Calculated properties

MACE-MPA-0 (machine-learned potential) gives tetragonal Hf3Ta3In2 in I4mm (remark: without LO-TO splitting) an ω_max(Γ) of 134 1/cm. r2SCAN meta-GGA predicts that hexagonal FeCo4Pt in P6/mmm has a lattice parameter along the a axis of 4.047 angstrom, a c-axis lattice parameter of 5.050 angstrom, a volumetric mass density of 11.28 g/cc, a mean nearest-neighbor separation of 2.399 angstrom, a smallest first-neighbour distance of iron of 2.525 angstrom and a longest center-to-vertex distance in the Fe coordination polyhedron of 2.615 angstrom. HSE06+D3(BJ) gives triclinic FeTeCl7 in P1 (at p = 2 GPa) a computed band gap of 2.9 eV. DFT (PBEsol) predicts that trigonal Zn3Cd3SSe5 in P3m1 has an average electron effective mass of 0.08 m₀. DFT (PBEsol) predicts that monoclinic Mn3AsCl2Br in Pm ((010)-plane biaxial strain: -1%) has a lattice parameter along the a axis of 6.639 angstrom, a lattice constant b of 3.892 angstrom, a c-axis lattice parameter of 7.318 angstrom, a volumetric mass density of 3.430 g/cc, a mean nearest-neighbor separation of 2.419 angstrom and a smallest first-neighbour distance of arsenic of 2.442 angstrom. SevenNet-0 (machine-learned potential) gives tetragonal Sr4Bi2O in I4/mmm an E_f of -1.5 eV/atom. BEEF-vdW gives orthorhombic Mn2Ru2PdPt5Ni6 in Fmm2 an electronic density of states near the Fermi level (within about 0.4 eV) of 1.092 states/eV per atom, a spin polarisation near the Fermi level of -9.38 % and a maximum local spin moment of 3.767 Bohr magnetons. PET-OMat-S (machine-learned potential) gives rhombohedral InSc4N5 in R-3m a volume of 12 Å³/atom. r2SCAN0 predicts that tetragonal Tl2MnF4 in I4/mmm (using the Cs2MnF4 cell parameters) has a computed band gap of 4.2 eV. rev-vdW-DF2 predicts that rhombohedral SiBr3 (hexabromodisilane) in R-3 has a B0 of 9 GPa. PBEsol+U predicts that Sr2Ag2NiO2Se2 in I4/mmm has an electronic density of states near the Fermi level (within about 0.2 eV) of 0.015 states/eV per atom and a maximum local spin moment of 1.755 Bohr magnetons. Stillinger-Weber (force field) gives rhombohedral Hg6S3Se2Te in R3m (remark: without LO-TO splitting) an ω_max(Γ) of 338 1/cm. r2SCAN meta-GGA gives cubic NbRh7 in Fm-3m an electronic density of states near the Fermi level (within about 0.2 eV) of 0.979 states/eV per atom. MACE-MPA-0 (machine-learned potential) gives tetragonal Ta4TiVFe2 in P4/mmm a B0 of 214 GPa. HSE06 hybrid DFT gives orthorhombic Ru2Ni in Cmcm a Debye temperature from elastic constants of 515.5 K. HISS gives triclinic W2Ru4IrPt in P1 (remark: doubtful: it includes the strain energy of another functional's geometry) an energy relative to the ordered Amm2 structure of -3.727 meV per atom.